DFT results

| Crystal | Case | Functional | Remark | Result |
|---|---|---|---|---|
| H/Si(100)-(2×1) with H-Si-Si-H dimers | etch step (*Si)2SiBr2 + HBr(g) → (*Si)SiBr3 + *SiH (HBr breaking the Si-Si back bond; once the site has reacted with 1 HBr), computational cell spanning 1.18 nm² in the surface plane | r2SCAN+rVV10 | this method missed its lab check on barriers | activation barrier (from the adsorbed state) 1.33 eV; transition-state energy (relative to the separated reactants) 1.16 eV; reverse barrier 1.75 eV |
| AlN(0001) slab in which three of every four top aluminum atoms carry NH₂ and the fourth carries NH₃ | reaction N-H* + Ru(dmpd)2 → N-Ru(dmpd)* + Hdmpd (Ru(dmpd)2 = bis(2,4-dimethylpentadienyl)ruthenium), cell footprint 1.00 nm² | rev-vdW-DF2//r2SCAN+rVV10 | r2SCAN+rVV10 missed its lab check on barriers; a lower path may exist; the polar slab has an unscreened field | activation barrier (from the adsorbed state) 2.59 eV; transition-state energy (relative to the separated reactants) 1.98 eV |
| hydroxylated α-Al2O3(0001), with 15.3 bridging OH per nm² | reaction O-H* + TaCl5 → O-TaCl4* + HCl (first ligand exchange), 1.37 nm² cell | HSE06-D3(BJ)//r2SCAN+rVV10 | r2SCAN+rVV10 missed its lab check on barriers; a lower path may exist | activation barrier (from an intermediate) 0.87 eV; transition-state energy (relative to the separated reactants) -1.07 eV; reverse barrier (from an intermediate) 0.71 eV; overall barrier (largest rise from any state to a later one, desorption included) 0.90 eV |
| α-cristobalite SiO2(101) with 4.9 Si-H per nm² | etch step (*O)3SiH + HF(g) + HF(g) → (*O)3SiF + HF(g) + H2(g) (HF replacing H, with a second HF as the proton's relay), computational cell spanning 1.63 nm² in the surface plane | rev-vdW-DF2//r2SCAN+rVV10 | r2SCAN+rVV10 missed its lab check on barriers | activation barrier (from the adsorbed state) 1.39 eV; transition-state energy (relative to the separated reactants) 0.69 eV; reverse barrier (from the adsorbed products) 2.37 eV |
| bare a-InGaZnO₄ | etch step CHF3(g) → CHF2 (on 1 O) + F (on 1 Ga) (CHF3 breaking its C-F bond), simulation cell with a 1.16 nm² cross-section parallel to the surface | HSE06-D3(BJ)//r2SCAN+rVV10 | not checked against measurements; a lower path may exist; one patch of a glass that a learned potential made | activation barrier (from the adsorbed state) 2.18 eV; transition-state energy (relative to the separated reactants) 1.57 eV; reverse barrier 3.43 eV |
| borophosphosilicate glass with a 3:2:14 molar ratio of boron to phosphorus to silicon (model composition Si₂₈B₆P₄O₇₅) | reaction P=O + H2O → P(OH)-OH of one molecule with one P=O bond, mean of representative bonds, n = 3 | PBE0-D3(BJ) on r2SCAN+rVV10 geometries | barely checked against measurements; the glass is a bond-switching model; probably about 0.2 eV too low, to judge by coupled cluster on molecules; at some sites it includes the molecule's move from another atom, where it may react more easily | activation barrier (from the molecule's lowest state beside the bond) 1.62 eV |
| otherwise clean silicon (001)-(2×1) surface whose top atomic layer is germanium | reaction PH* → P* + H* (decomposition of an adsorbed fragment; the group's H moves to a surface Ge atom that is bonded to its site) bridging neighbouring atoms of two dimers in one row (Ge and Ge), cell cross-section 2.36 nm² parallel to the surface | RPBE//r2SCAN+rVV10 | r2SCAN+rVV10 missed its lab check on barriers; other bonds change too; the path was followed in a higher electronic state; the surface rearranged as it relaxed | activation barrier (from the start of the path) 1.29 eV; reverse barrier 0.51 eV |
| H-covered Si(001)-2×1, with one C atom in the nearest like top site that isn't bonded to the site | reaction H* + H* → H2(g) (recombinative desorption) at the two atoms of one dimer (Si-H and Si-H), 2.36 nm² cell | HSE06-D3(BJ)//r2SCAN+rVV10 with a ωB97M-V cluster correction | r2SCAN+rVV10 missed its lab check on barriers | activation barrier 2.83 eV; reverse barrier (from the adsorbed products) 0.61 eV |